First-principles data

At the r2SCAN meta-GGA level, tin replacing hafnium (Sn_Hf) in monoclinic HfO2 (space group P2_1/c, no. 14) shows a charge-state transition level (0/-2) referenced to the VBM of 3.82 eV.
According to r2SCAN meta-GGA, silver hopping between interstitial positions in anatase TiO2 (q = +2, unpaired electrons: 1) (remark: this method missed its lab check) has a three-dimensional diffusion barrier of 0.98 eV.
According to r2SCAN meta-GGA, a (100)-oriented surface of orthorhombic CoFeB2 (space group Amm2, no. 38) (FeB termination above CoB) has an E_vac − EF of 4.8 eV.
At the r2SCAN meta-GGA level, the (100) surface of karrooite (MgTi2O5) (space group Cmcm) (ending in MgTi2O5 over MgTi2O5) shows a calculated surface gap of 2.79 eV.
According to HSE06 hybrid DFT, aluminum replacing germanium (Al_Ge) in monoclinic CdCu2GeTeS3 (space group Cm, no. 8) has a charge-state transition level (0/-1) referenced to the VBM of 0.05 eV and a charge-state transition level (0/-1) under the CBM of 1.15 eV.
At the r2SCAN meta-GGA level, the (10-10) surface of Tl2TiF6 (space group P-3m1) (ending in Tl over F, from the bulk band edges) shows a conduction band minimum below the vacuum level of 3.1 eV.
According to r2SCAN meta-GGA, a (01-12)-oriented surface of rhombohedral Hf5S8 (space group R-3m, no. 166) (Hf3S4 termination above Hf2S4 and, on the other side, Hf2S4 termination above Hf3S4) has a mean specific surface energy of 0.57 J/m2 and a mean surface stress (fxx + fyy)/2 (tension positive) of 1.1 N/m.
According to r2SCAN with HSE06 band edges, norsethite BaMgC2O6 (space group R-3c, no. 167) (remark: only lower bounds) has a p-type doping limit above the VBM of 0.80 eV and an n-type pinning energy below the conduction band minimum of 2.01 eV.